## (101) surface of α-cristobalite SiO2 with 4.9 Q³ silanols/nm², band of the Si-O stretch of OH bonded to Si (2 modes per cell) at the reacting site after the step Hf-O-H* + InMe3 → Hf-O-InMe2* + CH4 (earlier: HfCl4 binds at O-H and loses Cl as HCl, then H2O replaces the grafted group's Cl with OH, releasing HCl (three times)), slab model with a cell area of 1.6 nm²
rev-vdW-DF2 results
remark: not checked against measurements; the product may have lower forms
infrared intensity (per cell, field normal to the surface): 99 km/mol